crystal, symmetry, functional, calculated bandgap energy [eV]
B4As3P, I-42m, HSE06, 1.82
FN3O2S, Cc, HSE06, 6.07
Al3In2P5, Cmc2_1, evGW0, 2.75
N2Na2OSn3, Cm, HSE06, 1.63